Within r²SCAN, Ni$_{61}$Si$_{23}$Mg$_{16}$ glass (remark: a learned potential made the glass; not converged) is found to have a Seebeck coefficient at 300 K of -1.2 uV/K.
Al$_{25}$Ti$_{75}$ glass was studied in r²SCAN (remark: a learned potential made the glass; some cells are partly ordered; not converged), where its Seebeck coefficient at 300 K equals 0.5 uV/K.